DFT results

Task: estimate the PBEsol at r2SCAN's lattice result for a complex of C at the O position and interstitial H (C_O–H_i) in o-hafnium(IV) oxide in Pca21 (charge -3, at a 4-fold site of O, C1 symmetry, local vibrational mode: the 2nd highest of 4).
Answer: harmonic frequency ω 1240 1/cm

Task: estimate the r2SCAN meta-GGA result for a vacancy of O in cubic Sc2O3 in Ia-3 (in its lowest form at each charge) (remark: not checked against measurements).
Answer: trace of the relaxation volume tensor for q = +1, E_F at the VBM 0.7 Å3 and charge-state +1 relaxation volume, Fermi level pinned to the conduction band edge 2.0 Å3

Q: What does B2GP-PLYP-D3(BJ)//ωB97X-D3(BJ) give for the gas-phase dissociation 4-CF3C6H4NH2 → C7H4F3 (SMILES FC(F)(F)c1cc[c]cc1) + NH2 (parent molecule: 4-(trifluoromethyl)aniline) (remark: not checked against measurements)?
A: The dissociation energy at 0 K is 4.53 eV.

Q: What does r2SCAN with semicore states give for an O atom (bonded to 2 In, 1 Ga and 1 Zn at 2.00 to 2.17 Å) in a-In–Ga–Zn–O with cation ratio In:Ga:Zn = 2:2:1 (melt-quench model no. 5, without defects) (remark: such values missed their lab check; a learned potential made the glass)?
A: The oxygen-17 quadrupolar coupling C_Q is 1.52 MHz.

Task: estimate the HSE06 on r2SCAN geometries result for a Ga atom (neighbours O at 1.87, 1.90, 1.99 and 2.01 Å; nearest metal Ga at 2.75 Å; 2.1 Å from the defect) with the most spin in its sphere at interstitial H (charge 0; as a hydroxyl; nearest metals Ga at 2.1 Å, Ga at 2.5 Å, Ga at 2.6 Å, Ga at 3.0 Å and Ga at 3.0 Å) in amorphous form of Ga2O3 (remark: not checked against measurements; a learned potential made the glass; it may ionize in a larger cell; this method's Ga and In couplings were 30 to 70% too small in two measured radicals; the isotropic part lacks core polarization; this form is never the stable one in HSE06).
Answer: isotropic hyperfine parameter for ⁶⁹Ga 2688 MHz, ⁶⁹Ga principal hyperfine coupling (smallest in magnitude) 2619 MHz, gallium-69 principal hyperfine parameter A of intermediate magnitude 2620 MHz and ⁶⁹Ga HFC tensor principal value of greatest magnitude 2825 MHz

Task: estimate the r2SCAN + Boltzmann transport with a constant mean free path result for hexagonal MgAu2Ga in P63/mmc (DFT-r2SCAN optimised crystal structure) (remark: not checked against measurements).
Answer: orbital magnetoresistance with the field perpendicular to the current (three-axis average, field × mean free path = 100 T nm) 1.8 %, orbital magnetoresistance with the field perpendicular to the current (three-axis average, field × mean free path = 1000 T nm) 41 %, orbital contribution to the longitudinal magnetoresistance at Bλ = 100 T nm, averaged over x, y and z 0.74 % and orbital contribution to the longitudinal magnetoresistance at Bλ = 1000 T nm, averaged over x, y and z 14 %

Q: What does scalar-relativistic LDA give for a free pair of neutral helium and oxygen atoms (different orbitals for different spins, lowest state found) (remark: unlike r2SCAN's)?
A: The net number of unpaired electrons at 1.3 Å is 0.00.

Task: estimate the HSE06 on r2SCAN geometries result for an O atom (bonded to 2 In and 2 Zn; 3.17 Å from the defect) at an O vacancy holding two H (charge 0; as two H on metals; the missing O was bonded to 1 In, 1 Ga and 2 Zn; nearest metals In at 1.9 Å, Zn at 2.4 Å, Zn at 2.4 Å, Ga at 2.7 Å and Zn at 3.4 Å) in amorphous In-Ga-Zn oxide (In:Ga:Zn = 1:1:2) (remark: such values missed their lab check; a learned potential made the glass; includes a lasting rearrangement of the glass).
Answer: oxygen-17 quadrupolar coupling C_Q -3.10 MHz

Task: estimate the r2SCAN meta-GGA result for interstitial O in non-crystalline In-Zn oxide of metal ratio In:Zn = 1:5 (peroxide dumbbell when relaxed at charge 0, O–Zn 2.05 Å and O–In 2.39 Å at one end, O–Zn 2.03/2.22 Å at the other) (remark: a learned potential made the glass; not checked against measurements, and a related check on crystals missed; one site in one model).
Answer: (2−/0) level relative to the valence band maximum 0.54 eV

Task: estimate the HSE06 on r2SCAN geometries result for a Ga atom (bonded to 4 O; 3.71 Å from the defect) at interstitial H (charge -1; as H on metal; nearest metals In at 1.7 Å, Ga at 3.1 Å, Ga at 3.5 Å, Zn at 3.7 Å and Ga at 3.7 Å) in underdense amorphous InGaZnO4 of density 5.24 g/cm³ (remark: such values missed their lab check; a learned potential made the glass; usually not the lowest form at this charge; the sign means little, as η is near 1).
Answer: ⁷¹Ga QCC (C_Q) 29.9 MHz

Q: What does r2SCAN on r2SCAN+rVV10 geometries give for the reaction P-O + H2O → P-OH + H-O of one molecule with one P-O bond in P-doped silica glass (PSG, atomic P/Si = 1/8, Si32P4O74 supercell) (averaged over 3 representative bonds) (remark: barely checked against measurements; the glass is a bond-switching model; probably about 0.2 eV too low, to judge by coupled cluster on molecules; the H passes by way of another atom; at some sites a higher saddle may lie on the way)?
A: The transition-state energy relative to the gas-phase molecule and pristine glass is 1.62 eV.

Task: estimate the r2SCAN+rVV10//rev-vdW-DF2 result for the reaction RuH2(PF3)4(g) + 3/2 [Al(CH3)2Cl]2(g) + 1/2 H2(g) → RuAl(s) + 2 Al(CH3)3(g) + 4 PF3(g) + 3 HCl(g) (remark: this method missed its lab check, putting depositions too far uphill).
Answer: electronic energy change of the reaction, ΔE 7.63 eV, free energy of reaction, ΔG_r, at 200 °C and a partial pressure of 1 bar for each gas 2.77 eV, free energy of reaction, ΔG_r, at 300 °C and a partial pressure of 1 bar for each gas 1.85 eV and free energy of reaction, ΔG_r, at 400 °C and a partial pressure of 1 bar for each gas 0.94 eV